1. amorphous Si3N4 with surface densities of 4.3 NH2 and 4.3 NH per nm², reaction [C5H9O2]* + MoO2Cl2 → Cl* + [C5H9O2]MoO2Cl at a full inhibitor layer of pivalic acid (bound by tBuCOOH + NH2* → C5H9O2* + NH3; 3.4 per nm²), lateral cell area 1.16 nm², under 10 Pa of gas: transition-state theory on optB88-vdW//r²SCAN+rVV10 (remark: not checked against measurements; a higher saddle may lie on the way; an unconfirmed saddle; its edge-sharing tetrahedra may be unusually reactive; one patch of a glass that a learned potential made; the slab has a lower form; with estimated vibrations) Arrhenius E_a of the reaction from the adsorbed state at 400 °C 2.30 eV, log10 of the first-order rate constant for reaction of the adsorbed species, in s⁻¹, at 400 °C -4.9, log10 of the reactive sticking probability at 400 °C -19.3
2. Ru(0001) (clean surface), reaction HfCl4 → HfCl3* + Cl* at a full inhibitor layer of diethyl disulfide (bound by Et2S2 → 2 C2H5S*; 2.5 per nm²), lateral cell area 1.57 nm², under 10 Pa of gas: transition-state theory on optB88-vdW//r²SCAN+rVV10 (remark: not checked against measurements; the inhibitors move aside, over an unknown barrier; the top may be a constrained point on the way into the layer; with estimated vibrations) Arrhenius E_a of the reaction from the adsorbed state at 250 °C 0.70 eV, log10 of the first-order rate constant for reaction of the adsorbed species, in s⁻¹, at 250 °C 6.3, log10 of the reverse rate constant in s⁻¹ at 250 °C 1.7, log10(forward TOF / s⁻¹) at 250 °C, without the back reaction -1.6
3. methylated amorphous SiO2 with 2.8 Si-CH3/nm² and 1.4 OH/nm² (model of SiOCH), reaction O-H* + Ru(EtCp)(dmpd) → O-Ru(EtCp)* + Hdmpd (Ru(EtCp)(dmpd) = (2,4-dimethylpentadienyl)(ethylcyclopentadienyl)ruthenium) at a full inhibitor layer of acetic acid (bound by AcOH + OH* → C2H3O2* + H2O; 0.7 per nm²), lateral cell area 1.45 nm², under 10 Pa of gas: transition-state theory on ωB97M-V//r²SCAN+rVV10 (remark: not checked against measurements; one patch of a glass that a learned potential made; the slab may have a lower form; the top may be a constrained point on the way into the layer; with estimated vibrations) Arrhenius E_a of the reaction from the adsorbed state at 250 °C 1.67 eV, log10 of the first-order rate constant for reaction of the adsorbed species, in s⁻¹, at 250 °C -2.9, log10 of the reverse rate constant in s⁻¹ at 250 °C 6.8, log10 of the reactive sticking probability at 250 °C -15.5
4. amorphous HfO2 with 6.7 OH per nm², reaction [C2H5S]* + HfCp(NMe2)3 → NMe2* + [C2H5S]Hf(C5H5)(NMe2)2 (HfCp(NMe2)3 = (cyclopentadienyl)tris(dimethylamido)hafnium) at a full inhibitor layer of ethanethiol (bound by EtSH + OH* → C2H5S* + H2O; 3.3 per nm²), less one molecule per cell,, 1.19 nm² cell, gas at 10 Pa: transition-state theory on optB88-vdW//r²SCAN+rVV10 (remark: not checked against measurements; a lower path may exist; from a constrained structure, not a true saddle; one patch of a glass that a learned potential made; the products lie above the transition state; with estimated vibrations) Arrhenius E_a of the reaction from the adsorbed state at 250 °C 1.04 eV, log10 of the first-order rate constant for reaction of the adsorbed species, in s⁻¹, at 250 °C -2.0, log10 of the reverse rate constant in s⁻¹ at 250 °C 5.7, log10 of the reactive sticking probability at 250 °C -7.7
5. Cu(111) (clean surface), reaction HfCl4 → HfCl3* + Cl* at a full inhibitor layer of trichloro(propyl)silane (bound by Si(nPr)Cl3 → SiC3H7Cl2* + Cl*; 2.0 per nm²), less one molecule per cell,, lateral cell area 1.48 nm², under 10 Pa of gas: transition-state theory on rev-vdW-DF2//r²SCAN+rVV10 (remark: not checked against measurements; with estimated vibrations) Arrhenius E_a of the reaction from the adsorbed state at 250 °C 0.44 eV, log10 of the first-order rate constant for reaction of the adsorbed species, in s⁻¹, at 250 °C 8.9, log10 of the reverse rate constant in s⁻¹ at 250 °C 10.3, log10(forward TOF / s⁻¹) at 250 °C, without the back reaction 4.1
6. bare Mo(110), reaction SiMe2(C2H4CF3)(NMe2) → C7H15F3NSi* + H* (by C-H scission; SiMe2(C2H4CF3)(NMe2) = (dimethylamino)dimethyl(3,3,3-trifluoropropyl)silane), 1.12 nm² cell, gas at 10 Pa: transition-state theory on r²SCAN+rVV10 (remark: this method missed its lab check on sticking probabilities) Arrhenius E_a of the reaction from the adsorbed state at 250 °C 0.32 eV, log₁₀ of the Arrhenius prefactor for the surface reaction starting from the adsorbed state, in s⁻¹, at 250 °C 12.5, log10 of the first-order rate constant for reaction of the adsorbed species, in s⁻¹, at 250 °C 9.3, log10 of the reverse rate constant in s⁻¹ at 250 °C 1.4, log10 of the reactive sticking probability at 250 °C 0.0
7. W(110) (clean surface), reaction Hf(NMe2)4 → C8H23HfN4* + H* (by C-H scission; Hf(NMe2)4 = tetrakis(dimethylamido)hafnium) at a full inhibitor layer of (dimethylamino)trimethylsilane (bound by SiMe3(NMe2) → SiC5H14N* + ½ H2; 2.0 per nm²), lateral cell area 1.48 nm², under 10 Pa of gas: transition-state theory on rev-vdW-DF2//r²SCAN+rVV10 (remark: not checked against measurements; an unconfirmed saddle; the inhibitors move aside, over an unknown barrier; with estimated vibrations) Arrhenius E_a of the reaction from the adsorbed state at 250 °C 0.79 eV, log10 of the first-order rate constant for reaction of the adsorbed species, in s⁻¹, at 250 °C 0.9, log10 of the reverse rate constant in s⁻¹ at 250 °C 7.8, log10 of the reactive sticking probability at 250 °C -13.8
8. amorphous Ta2O5 with 4.7 OH per nm², reaction [C6H5N]H* + Hf(NMe2)4 → [C6H5N]Hf(NMe2)3* + HNMe2 (Hf(NMe2)4 = tetrakis(dimethylamido)hafnium) at a full inhibitor layer of aniline (bound by aniline + OH* → C6H6N* + H2O; 3.9 per nm²), 1.27 nm² cell, gas at 10 Pa: transition-state theory on optB88-vdW//r²SCAN+rVV10 (remark: not checked against measurements; from a constrained structure, not a true saddle; one patch of a glass that a learned potential made; the slab has a lower form; with estimated vibrations) Arrhenius E_a of the reaction from the adsorbed state at 250 °C 1.63 eV, log10 of the first-order rate constant for reaction of the adsorbed species, in s⁻¹, at 250 °C -7.2, log10 of the reactive sticking probability at 250 °C -17.8
9. bare TiN(100), reaction C5H7O2* + H2 → Hacac + H* at a full inhibitor layer of acetylacetone (enol) (bound by Hacac → C5H7O2* + ½ H2; 3.4 per nm²), 1.78 nm² cell, gas at 10 Pa: transition-state theory on optB88-vdW//r²SCAN+rVV10 (remark: r2SCAN+rVV10 missed its lab check on layers' densities and losses) Arrhenius E_a of the reaction from the adsorbed state at 250 °C 1.37 eV, log10 of the first-order rate constant for reaction of the adsorbed species, in s⁻¹, at 250 °C -1.3, log10 of the reverse rate constant in s⁻¹ at 250 °C 12.8, −k_B d ln k_des/d(1/T) of the gaseous product at 250 °C 0.98 eV, log10 of the rate coefficient for desorption of the gaseous product in s⁻¹ at 250 °C 10.1, log10 of the reactive sticking probability at 250 °C -18.0
10. clean amorphous Al2O3, reaction Ru(EtCp)2 → Ru(EtCp)* + EtCp* (Ru(EtCp)2 = bis(ethylcyclopentadienyl)ruthenium), lateral cell area 1.11 nm², under 10 Pa of gas: transition-state theory on rev-vdW-DF2//r²SCAN+rVV10 (remark: this method missed its lab check on sticking probabilities; includes a rearrangement of the surface; one patch of a glass that a learned potential made; the saddle covers only part of the step) Arrhenius E_a of the reaction from the adsorbed state at 250 °C 2.21 eV, log10 of the first-order rate constant for reaction of the adsorbed species, in s⁻¹, at 250 °C -7.4, log10(forward TOF / s⁻¹) at 250 °C, without the back reaction -8.1